First-principles data

Within scalar-relativistic CCSD(T), the sulfur–gold neutral-atom pair in isolation (lowest electronic state found, relative to the separate atoms) (remark: not checked against measurements) is found to have an interaction energy at a separation of 0.45 Å of 2456.9 eV, an interaction energy at a separation of 0.5 Å of 1778.0 eV, an interaction energy at a separation of 0.6 Å of 994.8 eV, an interaction energy at a separation of 0.7 Å of 592.5 eV, an interaction energy at a separation of 0.8 Å of 359.1 eV and an interaction energy at a separation of 0.9 Å of 218.4 eV.
CNMe adsorbed on hydroxylated α-Al2O3(0001), with 15.3 bridging OH per nm² (coverage 0.73 per nm², intact) was studied in r²SCAN+rVV10, where its q_ads (Bader, net) equals 0.01 e and its change in vacuum level on adsorption equals -0.03 eV.
the sublimation 1/2 Al2(C6H9F3NO)2(Me)4(s) → AlC8F3H15NO(g) (C6H9F3NO has SMILES CC(C)(C)N=C([O-])C(F)(F)F) (molecular crystal, space group P21/c, 2 formula units per primitive cell, an ordered model of a disordered crystal) was studied in r²SCAN+rVV10//rev-vdW-DF2 (remark: the same calculation in rev-vdW-DF2 missed its lab check on differences between like compounds), where its E_sub (no ZPE or thermal corrections) equals 104.2 kJ/mol and its heat of sublimation at 298 K (approximated as static energy − 2RT) equals 99.3 kJ/mol.
Within r²SCAN ΔSCF on r²SCAN+rVV10 geometries, a Cl atom (in Cl3Hf; bonded to Hf, and to Pt of the surface) of the adsorbed product of the step HfCl4 → HfCl3* + Cl* on clean Pt(111) surface (coverage 0.94 per nm²) (remark: not checked against measurements; the program warned about the relaxation's electronic state; the product may have lower forms) is found to have a BE(Cl 2p3/2) + Φ(adsorbate-free surface) − BE(Cl 2p3/2, Cl bonded to Hf in HfCl4 gas) of -2.37 eV, an initial-state part of BE(Cl 2p3/2) + Φ(adsorbate-free surface) − BE(2p3/2 of Hf-bonded Cl in HfCl4 gas) of 0.33 eV and a Cl 2p3/2 BE shift due to final-state effects, referenced to Cl bound to Hf in HfCl4 vapor (WF of the adsorbate-free surface added to the BE) of -2.70 eV.